DFT results

LAK on r2SCAN geometries run on a-InGaZnO4 model prepared by cooling at 270 K/ps, O atom (bonded to 2 In, 1 Ga and 1 Zn; 2.79 Å from the defect) at an O vacancy (charge 0; the missing O was bonded to 1 In, 1 Ga and 1 Zn; nearest metals Ga at 1.6 Å, In at 2.4 Å, Zn at 2.5 Å, Zn at 2.8 Å and In at 3.0 Å) (remark: such values missed their lab check; a learned potential made the glass; it may ionize in a larger cell) finished: ¹⁷O NMR quadrupolar coupling parameter C_Q = 1.85 MHz
HSE06 on r2SCAN geometries run on non-crystalline In-Zn oxide of metal composition In:Zn = 1:3, Zn atom (bonded to 4 O at 1.93 to 2.05 Å), undefected host, quenched structure no. 4 (remark: such values missed their lab check; a learned potential made the glass) finished: ⁶⁷Zn C_Q = -18.8 MHz
r2SCAN+rVV10 with HSE06 band edges run on zinc-blende InSb (space group F-43m), Zr on In's site, with the pure elements as reservoirs (remark: an unsure finite-size correction; not checked against measurements) finished: formation energy ΔEf with the Fermi level at the center of the bandgap = 0.40 eV, stable charge state q at midgap EF = 1 e
r2SCAN+rVV10 run on TiN(100) (clean surface), inhibitor layer of 1-hexyne (bound by BuCCH → C6H9* + ½ H2), lateral cell area: 1.78 nm² (remark: this method missed its lab check on layers' densities and losses; its electronic state is in doubt; the full layer is unfavourable at 200 °C and 100 Pa) finished: saturated surface coverage, with filling stopped when sites run out or the energy gain per further molecule is more than 0.5 eV below that of the first = 5.6 molecules per nm²
ωB97M(2)//ωB97M-V run on gas-phase reaction Te(OtBu)2 + H2O → Te(OH)(OtBu) + tBuOH (remark: not checked against measurements; the barrier from the reactants' complex may be much higher) finished: single-step enthalpy barrier at 298 K from separated reactants = 62.6 kJ mol⁻¹
a collision-limit estimate on ωB97M(2)//PBE0-D3(BJ) run on gas-phase reaction Cr(C2H4)(CO)5 → Cr(CO)5 + C2H4 (remark: not checked against measurements) finished: log10(k∞,max/s⁻¹) at 200 °C = 3.3, log10(k∞,max/s⁻¹) at 300 °C = 5.9, log10(k∞,max/s⁻¹) at 400 °C = 7.7
DFT (PBEsol) run on NiSi (space group Pnma), off-center N on Ni's site (remark: not checked against measurements) finished: defect formation energy relative to the lowest-energy N site at the Ni-rich limit where a native defect becomes spontaneous = 0.33 eV, defect formation energy relative to the lowest-energy N site at the Si-rich limit where a native defect becomes spontaneous = 0.00 eV, formation energy above that of the most favorable N site, for chemical potentials at the middle of their allowed range = 0.00 eV
HSE06 on r2SCAN geometries run on crystalline InGaZnO4 (R3m) at a substitutional Nb doping level of 3.1×10²¹/cm³ (In-site fraction 25%), crystal with Ga and Zn in separate layers, periodic array of neutral dopants, at the undoped r2SCAN lattice, site symmetry 3m, no spin-orbit coupling (remark: not checked against measurements) finished: calculated band gap of the pristine host = 2.996 eV
r2SCAN+rVV10//rev-vdW-DF2 run on *CoH(PF3)2 → *CoH(PF3) + *PF3 on the Si-terminated (111) facet of CoSi2 (remark: the same calculation in rev-vdW-DF2 missed its lab check) finished: activation energy from the adsorbed reactant = 0.72 eV
r2SCAN + Boltzmann transport with electron-phonon scattering run on MgSr (space group Pm-3m, no. 221) (remark: this method missed its lab check on Hall coefficients for a constant mean free path) finished: low-field ordinary Hall constant at 295 K (positive if hole-like) = 1.85 ×10⁻¹⁰ m³/C, phonon-limited Hall mobility μH at 295 K = 10 cm² V⁻¹ s⁻¹
ωB97M-V//ωB97X-D3(BJ) run on gas-phase DEA reaction OsOF3 + e⁻ → OsOF2 + F⁻ (remark: not checked against measurements) finished: 0 K thermochemical limit for the reaction = 0.14 eV
r2SCAN+rVV10 run on single W atom on free-standing ML 1T-HfSe2 with a top-bottom Se vacancy pair at the shortest possible separation, at the energy maximum along the penetration reaction coordinate (remark: the spin state depends on the k-mesh) finished: μ_W (Hirshfeld) = 0.77 Bohr magnetons, M_tot = 2 Bohr magnetons
r2SCAN meta-GGA run on Cl at the coincidence interface of Rh(111) with Si-terminated 3C-SiC(111), one solute atom per 0.75 nm², matched at 4:3 surface cells, rotated by 30°, SiC strained by 0.7% and 0.7% (remark: this method missed its lab check; an idealized interface, with no sites tried inside the SiC; the conductor would break within itself first) finished: solute-induced change in the work of separation per solute atom in the Rice-Wang model, solute on the Rh side after fracture (negative = embrittling) = -3.85 eV, change in ideal work of separation per area, solute remaining on the Rh surface = -0.82 J/m2
r2SCAN+rVV10 run on Rh(111) substrate with a pseudomorphic Re coating finished: ε∥ vs. own hcp (0001) (+ tensile, − compressive) = -2.6 %
r2SCAN with semicore states run on amorphous In-Ga oxide (In:Ga = 3:1), In atom (bonded to 5 O at 2.10 to 2.17 Å), defect-free, quenched sample 4 (remark: such values missed their lab check, which had only other elements; a learned potential made the glass) finished: ¹¹⁵In quadrupolar coupling constant C_Q = 212 MHz
r2SCAN meta-GGA run on TiNi2Cu (space group Pmmn), r2SCAN structure, axes a < c < b finished: specific Sharvin conductance, (111) plane = 0.632 ×10¹⁵ S/m²
DFT-LDA run on wurtzite AlN:Mg (18.8% of cation sites) with compensating N vacancies (6.25% of N sites), zero external stress, random alloy modelled by one Al39Mg9N45 SQS, no domain walls (remark: not checked against measurements) finished: elastic constant C11 = 302 GPa, elastic constant C12 = 125 GPa, elastic constant C13 = 104 GPa, elastic constant C33 = 232 GPa, elastic constant C44 = 90 GPa
PBEsol ΔSCF on r2SCAN+rVV10 geometries run on bare α-Al2O3(0001), surface O atom (bonded to 3 Al, and to Al of the adsorbate; 0.1 Å below the adsorbate-free surface's top heavy atom) beside intact adsorbed AlEt3, coverage 0.73 per nm² (remark: its lab check passed, but had no case like this; at best metastable, as a reacted form is lower) finished: BE(O 1s) relative to E_vac of the surface prior to adsorption (single-line experimental calibration) = 536.30 eV, O 1s chemical shift referenced to the substrate's own O 1s line = 0.84 eV
a collision-limit estimate on CCSD(T)//PBE0-D3(BJ) run on gas-phase reaction ReCp(CO)2(NMe3) → ReCp(CO)(NMe3) + CO (remark: not checked against measurements) finished: log10(k∞,max/s⁻¹) at 200 °C = -9.3, log10(k∞,max/s⁻¹) at 300 °C = -4.4, log10(k∞,max/s⁻¹) at 400 °C = -1.0
RPBE//r2SCAN+rVV10 run on initially bare AlN(10-10), after replacing 1.1 N per nm² by 3 Br each, removal of one surface atom as AlBr3(g), 0.93 nm² cell (remark: not checked against measurements; an upper bound) finished: energy required for removal at the least strongly held site found, any ligands being taken from the surface = 4.98 eV
harmonic transition-state theory on rev-vdW-DF2 run on CHCC(O)CHCCC* fragmentation step giving CHCC(O)CHC* + C2* on an Ir(211) slab (remark: this method missed its lab check on barriers) finished: log10(k1/s⁻¹), forward step, T = 200 °C = 1.7, log10(k1/s⁻¹), forward step, T = 300 °C = 3.8, log10(k1/s⁻¹), forward step, T = 400 °C = 5.2, log10 kb (s⁻¹ per site, unit coverages) at 300 °C = -2.6
HSE06 on r2SCAN+rVV10 geometries run on perovskite (SrTiO3)_4 containing 1 substitutional Ba at Sr positions, (001) film at +3% biaxial strain, space group Pmm2 (remark: not checked against measurements; for one orientation of the dopants; its symmetry isn't settled) finished: calculated E_gap = 3.80 eV
B2GP-PLYP-D3(BJ)//ωB97X-D3(BJ) run on process e⁻ + Al(SiH3)3 → Al(SiH3)2⁻ + SiH3 (DEA, gas phase) (remark: not checked against measurements) finished: 0 K thermochemical limit for the reaction = 1.09 eV
DFT (PBEsol) run on a single Ru adatom on Cu(111) with a quarter monolayer of S (remark: not checked against measurements; a lower route may have been missed; functionals disagree on its spin; the added element's arrangement is assumed) finished: adatom migration barrier for hopping in the most favorable direction = 0.897 eV
DD-RSH-CAM run on CuAu-I AlGaAs2, substitutional Ti impurity at the Al site, alloy with an ordered atomic arrangement (remark: this method missed its lab check on levels) finished: no-phonon line energy for hole trapping by the defect in charge state -1 = 1.42 eV, relaxation energy for hole capture in charge state -1 = 0.13 eV, average phonon energy ⟨ħω⟩ for hole trapping at a defect of charge -1 = 31 meV, Huang–Rhys factor (lower bound) for hole capture in the -1 charge state = 4.2, classical hole capture barrier from the configuration coordinate diagram (initial charge -1) = 3.23 eV, PL band maximum ħω_max for radiative capture of a VBM hole in charge state -1 = 1.29 eV
LC-ωPBE-D3(BJ)/SMD//B3LYP-D4 run on H2O2 + SiH(OH)(SiH3)(SnH3) → H2O + Si(OH)2(SiH3)(SnH3) (in water), purely implicit solvation in pure water, undissociated molecules at 1 M (remark: checked against only a few measurements) finished: Gibbs free energy change for the reaction at 25 °C = -431.8 kJ mol⁻¹
HSE06 on r2SCAN geometries run on amorphous In-Ga-Zn oxide (In:Ga:Zn = 3:1:2), Ga atom (neighbours O at 1.84, 1.85 and 1.87 Å; H at 1.59 Å; nearest metal Ga at 3.08 Å; 1.59 Å from the defect) at an O vacancy holding two H (charge 0; as two H on metals; the missing O was bonded to 2 In and 1 Ga; nearest metals Ga at 1.8 Å, In at 2.1 Å, In at 2.4 Å, Ga at 3.4 Å and Zn at 3.5 Å) (remark: such values missed their lab check; a learned potential made the glass; the sign means little, as η is near 1) finished: ⁷¹Ga C_Q = -11.8 MHz, asymmetry ηQ of the quadrupole coupling tensor = 0.92
PBE0-D3(BJ) run on gaseous [Al(SiMe3)3]2 finished: shortest centre–ligand Al–Si bond length = 2.490 angstrom, maximum Al-Si distance between the central atom and its ligands = 2.669 angstrom, intrinsic atomic orbital charge on the central Al = 0.01 e, net Bader charge on the Al center = 1.82 e, M···M distance (M = central atom) = 2.608 angstrom
r2SCAN-D4/SMD//B3LYP-D4 run on aqueous cleavage of the Si-O bond of Si(OH)2-O in the ring Si(OH)2O(SiH2O)3 (a cluster model of SiO2) by acid hydrolysis with H3O⁺, 3 additional explicit water molecules, 1 M etchant, associative mechanism (remark: this method missed its lab check; probably too high, as the hydronium must stay beside the bond) finished: G(reactant complex) − G(separated reactants) at 25 °C = 33.8 kJ mol⁻¹, Gibbs free energy of the first intermediate (adduct) relative to the separated reactants at 25 °C = 83.0 kJ mol⁻¹, ΔG(separated reactants → adduct Int2) at 25 °C = 87.8 kJ mol⁻¹, ΔG‡ for Si-O cleavage with H transfer via TS3 measured from the separated reactants at 25 °C = 84.6 kJ mol⁻¹, Gibbs free energy change from the separated reactants to the product complex at 25 °C = 50.2 kJ mol⁻¹
r2SCAN meta-GGA run on polar orthorhombic (Pca21) ZrO2 with Er on 6.25% of the cation sites and compensating vacancies on 1.56% of the O sites, stress-free, one quasi-random Zr30Er2O63 cell, single domain, axis 1 the long one and 3 along the polarization as counted from fluorite (remark: not checked against measurements) finished: elastic constant C44 = 80 GPa, elastic constant C55 = 72 GPa, elastic constant C66 = 107 GPa
ωB97M-V//r2SCAN+rVV10 run on amorphous SiO2 with 4.1 OH/nm², diethylzinc adsorbed on a full inhibitor layer of (dimethylamino)trimethylsilane (bound by SiMe3(NMe2) + H* → SiC3H9* + C2H7N; 2.8 per nm²), lateral cell area: 1.45 nm² (remark: not checked against measurements; one patch of a glass that a learned potential made; the slab has a lower form) finished: ΔE_ads for the molecularly adsorbed state (negative = stable) = -0.63 eV
LAK on r2SCAN geometries run on non-crystalline In–Ga–Zn oxide with [In]:[Ga]:[Zn] = 2:1:1, In atom (bonded to 6 O; 2.59 Å from the defect) at interstitial H (charge -1; as a hydroxyl; nearest metals Zn at 2.4 Å, Zn at 2.5 Å, In at 2.6 Å, In at 2.8 Å and In at 3.0 Å) (remark: such values missed their lab check, which had only other elements; a learned potential made the glass; metals trap two of the electrons, and in HSE06 such forms are almost never as stable as charge +1; the sign means little, as η is near 1) finished: ¹¹⁵In quadrupolar coupling constant C_Q = 175 MHz